Calculated properties

[RPBE on rescaled PBEsol geometries] NiSi2 (nickel disilicide), open step edge parallel to [11-2] between (111) terraces, fluorite structure, unreconstructed, one layer high (remark: the same calculation in r2SCAN+rVV10 missed its lab check): step formation energy per length (extrapolated to an isolated step from terraces 3.8 to 13.3 Å wide) = 135.6 meV/Å